an extra Mg atom in amorphous HfO2 (charge +2, mean over cells) was studied in HSE06 on r2SCAN geometries (remark: not checked against measurements; a learned potential made the glass; a lower path may be missing), where its barrier to migrate 10 Å from its lowest site equals 2.88 eV.
An ordered monolayer of the carboxylic acid C12H22O2 (R-COOH → RCOO* + H*, R = undec-10-enyl, H* on a surface anion) on pristine m-WO3(001) (1.84 molecules per square nanometre, with 1 in the computational cell) was studied in optB88-vdW on rev-vdW-DF2 geometries (remark: this kind of calculation missed its lab check; such changes were mostly too negative; protons moved, so the layer isn't quite the equation's product), where its change in work function on coating (the step in the vacuum level, with no band bending) equals -1.26 eV.
Ge on Ga's site next to Zn on Ga's site in wurtzite GaN in P63mc (in its lowest form at each charge) was studied in HSE (remark: not checked against measurements), where its relaxation volume (charge 0) equals 0.4 Å³, its slope of the formation energy with tensile biaxial strain in the (001) plane (charge 0) equals -10 meV/%, its slope of the formation energy with tensile strain under uniaxial stress along [100] (charge 0, minimum over orientations) equals -8 meV/% and its slope of the formation energy with tensile strain under uniaxial stress along [100] (charge 0, maximum over orientations) equals -1 meV/%.
polar Pca2₁ HfO2 with cation-site fractions of 6.25% La and 6.25% Ta (film orientation (001), biaxial strain 0%, one Hf28La2Ta2O64 SQS, switching path: uniform, polar ↔ spacer layer swap) was studied in GGA-PBEsol (remark: not checked against measurements), where its switching barrier equals 55.8 meV per formula unit, its energy of the reversed state relative to the start, with the dopants left in place equals -3.4 meV per formula unit and its spontaneous polarization (half the charge switched along c) equals 52.1 μC/cm².
Cl replacing Ir at the coincidence heterointerface of IrAl(110) and the Ta-terminated (0001) face of WC-prototype TaN (solute coverage 1 atom per 1.14 nm², 9:16 coincidence cell, 5.9° rotation, TaN strained -0.4% and -4.2%) was studied in RPBE (remark: not checked against measurements; an idealized interface, with no sites tried inside the TaN), where its segregation energy from a substitutional site in bulk IrAl (negative if bound) (most stable site) equals -1.42 eV.
Within transition-state theory with Eckart tunneling on PW6B95-D3(BJ)//ωB97X-D3(BJ), the abstraction reaction O + Rh(Me-amd)(CO)2 → OH + Rh(CH3NC(CH3)NCH2)(CO)2 (gas phase) (Me-amd: N,N'-dimethylacetamidinate) (remark: not checked against measurements; in ωB97M-V at 300 °C it's limited by collisions, so only an upper bound; overstated, as the saddle lies below the reactants; the pair may be trapped as a complex) is found to have a log10 of the rate constant in cm³ molecule⁻¹ s⁻¹ (100 °C, high-pressure limit) of -9.2, a log10 of the rate constant in cm³ molecule⁻¹ s⁻¹ (200 °C, high-pressure limit) of -9.2, a log10 of the rate constant in cm³ molecule⁻¹ s⁻¹ (300 °C, high-pressure limit) of -9.2 and a log10 of the rate constant in cm³ molecule⁻¹ s⁻¹ (400 °C, high-pressure limit) of -9.3.
A pair made of C replacing O and Li at an interstitial site (C_{O}–Li_{i}) in quartz (silicon dioxide) in P3221 (net spin moment: 1 μB for charge +2, 2 μB for charge +1, metastable defect configuration for charge +2) was studied in HSE (remark: one charge is never the lowest (negative U); it has rearranged away from the named sites; the pair isn't bound at some charges), where its transition level above valence band (+2/+1) equals 0.80 eV and its transition level below conduction band (+2/+1) equals 7.02 eV.
the TaN/o-Hf0.5Zr0.5O2/TaN stack in short circuit ((001)-oriented Pca2_1 film, Ta-terminated (111) electrodes) (ordered alloy slab spanning 8 cation planes, NaCl-structure TaN constrained to the film's in-plane lattice, one domain, abrupt interfaces, 1/2 extra hydrogen per outermost cation at the top interface, P referenced to cubic fluorite and pointing away from that interface) was studied in LDA on r2SCAN+rVV10 geometries (remark: the same calculation in HSE06 missed its lab check), where its electron barrier (interface that the polarization points away from) equals 0.71 eV, its electron barrier (interface that the polarization points toward) equals 1.54 eV, its hole barrier (interface that the polarization points away from) equals 3.30 eV and its hole barrier (interface that the polarization points toward) equals 2.47 eV.
Within CCSD(T)//ωB97X-D3(BJ), gaseous SiF(NMe2)2 (name: bis(dimethylamido)fluorosilicon) (remark: not checked against measurements) is found to have a vertical ionization energy of 7.22 eV, an adiabatic ionization energy of 5.80 eV, a vertical electron affinity of 0.50 eV, an adiabatic electron affinity of 1.34 eV and an anion vertical detachment energy of 2.01 eV.
a silicon dangling bond back-bonded to three silicon atoms near the interface of HfSiO4 with Si(001) (0.6 Å into the Si from interface 1, the upper (001) face of Si against HfSiO4, total charge 0, reaction: Si-H → bare Si + H on a nearby anion) was studied in r2SCAN + transition-state theory with a kT/h prefactor (remark: one path at one site in one model; the same calculation in HSE06 missed its lab check), where its log10 of the zero-point-corrected forward rate per second (at 125 °C) equals -10.2 and its log10 of the zero-point-corrected forward rate per second (at 400 °C) equals -0.5.
the gas-phase protolysis RhClF5 + HCl → RhCl2F4 + HF was studied in transition-state theory with Eckart tunneling on PBE0-D3(BJ)//ωB97X-D3(BJ) (remark: the same calculation in ωB97M-V missed its lab check on rates; in ωB97M-V at 300 °C it's limited by collisions, so only an upper bound; overstated, as the saddle lies below the reactants; another path may be far faster), where its log10 of the rate constant in cm³ molecule⁻¹ s⁻¹ (100 °C, high-pressure limit) equals -9.4, its log10 of the rate constant in cm³ molecule⁻¹ s⁻¹ (200 °C, high-pressure limit) equals -9.6, its log10 of the rate constant in cm³ molecule⁻¹ s⁻¹ (300 °C, high-pressure limit) equals -9.8 and its log10 of the rate constant in cm³ molecule⁻¹ s⁻¹ (400 °C, high-pressure limit) equals -10.0.
Within r²SCAN, H at an interstitial site (H_{i}) in cubic boron arsenide (charge -1, C3v symmetry, local vibrational mode: the 4th highest of 4, mostly of atoms other than the defect's H, in a phonon gap) (remark: its lab check passed, but had no case like this) is found to have an isotope shift of the harmonic wavenumber (D in place of the defect's H) of -9.4 cm-1, a harmonic H/D wavenumber ratio (D in place of the defect's H) of 1.025 and an isotope shift of the harmonic wavenumber (¹⁰B in place of ¹¹B at a B 1.20 Å from the defect's H) of 15.4 cm-1.